Formula	Symmetry	Case	Method	Remark	ΔE (vs. Cmmm phase) [meV per atom]
BiTaO4	I41/a	-	MACE-MPA-0 (machine-learned potential)	-	-94.12
VW	R-3m	-	r²SCAN	doubtful: it includes the strain energy of another functional's geometry	376.0
B2 CoFe	Pm-3m	-	LDA	doubtful: it includes the strain energy of another functional's geometry	-41.18
TiMo	R-3m	-	SevenNet-0 (machine-learned potential)	doubtful: it relaxed to a cell whose proportions differ from the given one's by over 8%	96.44
cubic RuCo	#221	-	r²SCAN	doubtful: it includes the strain energy of another functional's geometry	-36.02
tetragonal ordered Mg0.75Zn0.25O	#123	-	MACE-MPA-0 (machine-learned potential)	-	4.56
orthorhombic Ta2O5	#65	initially P2/m	HSEsol	doubtful: it includes the strain energy of another functional's geometry	0.02
orthorhombic AsTaO4	#52	-	RPBE	doubtful: it includes the strain energy of another functional's geometry	-184.8